Within DFT (PBEsol), a neutral gallium vacancy defect (site 2 of 2) in tetragonal BaSrGa2Al2 (space group P4mm) (24-atom host supercell, chemical potentials taken from the elemental phases) is found to have a ΔE_f of 1.86 eV. A neutral sulfur-on-tin antisite in triclinic PbSnS2 (space group P-1) (32-atom host supercell, chemical potentials taken from the elemental phases) was studied in hybrid DFT (HSE06) (remark: doubtful: it includes the strain energy of another functional's geometry), where its ΔE_f equals 1.16 eV. Within optPBE-vdW, a neutral titanium vacancy defect (next to 1 C and 5 N) in tetragonal Ti2NbCN2 (space group I4mm) (54-atom host supercell, chemical potentials taken from the elemental phases) (remark: doubtful: it includes the strain energy of another functional's geometry) is found to have a ΔE_f of 3.63 eV. The neutral oxygen interstitial in trigonal Nb4V2CN5 (space group P3m1) (48-atom host supercell, chemical potentials taken from the elemental phases) was studied in hybrid DFT (HSE06) (remark: doubtful: it includes the strain energy of another functional's geometry), where its ΔE_f equals 3.70 eV. A neutral chromium-on-scandium antisite in monoclinic Sc2Cr2CSi2 (space group C2/m) (28-atom host supercell, chemical potentials taken from the elemental phases) was studied in mBEEF (remark: doubtful: it includes the strain energy of another functional's geometry), where its ΔE_f equals 2.52 eV. A neutral zirconium vacancy defect in trigonal ZrRuAl (space group P31m) (27-atom host supercell, chemical potentials taken from the elemental phases) was studied in rev-vdW-DF2 (remark: doubtful: it includes the strain energy of another functional's geometry), where its ΔE_f equals 3.65 eV. Within DFT (r2SCAN), a neutral silicon vacancy defect (site 6 of 6) in monoclinic Sn2Ge2Si3 (space group Cm) (42-atom host supercell, chemical potentials taken from the elemental phases) (remark: doubtful: a label or description may not fit the structure that was computed) is found to have a ΔE_f of 1.82 eV. Within AM05, neutral interstitial carbon in tetragonal CeCr2CSi2 (space group P4/mmm) (24-atom host supercell, chemical potentials taken from the elemental phases) (remark: doubtful: it includes the strain energy of another functional's geometry) is found to have a ΔE_f of 2.73 eV.